Computed values

With vdW-DF2, we obtain for Al2NiPtCo2 (space group P4mm, #99) a net magnetization of 0.22 Bohr magnetons per atom. Calculations on the (1 0 0) NiCo2Fe2 surface (space group I4mm, #107) (4.9 Å film) with PBEsol yield a net magnetization of 1.90 Bohr magnetons per atom. With r2SCAN, we obtain for CoHf2N2 (space group Fmmm, #69) a net magnetization of 0.16 Bohr magnetons per atom. With PBEsol, we obtain for the (1 0 0) Co2NdP2 surface (space group I4/mmm, #139) (7.6 Å film) a net magnetization of 0.64 Bohr magnetons per atom. Calculations on the (100) surface of Cr2MnZnF8 (space group C2/m) (10.2 Å film) with HISS (remark: not the ground state) yield a net magnetization of 1.08 Bohr magnetons per atom. With r2SCAN, we obtain for MnGaAl2 (space group I4/mmm) a net magnetization of 0.60 Bohr magnetons per atom. Calculations on the (0 1 0) CrLiGe2O6 surface (space group C2/c, #15) (8.5 Å film) with BEEF-vdW yield a net magnetization of 0.30 Bohr magnetons per atom. With r2SCAN, we obtain for the (10-10) AlCu3Ti2 surface (space group P63/mmc, #194) (4.3 Å film) a net magnetization of 0.62 Bohr magnetons per atom.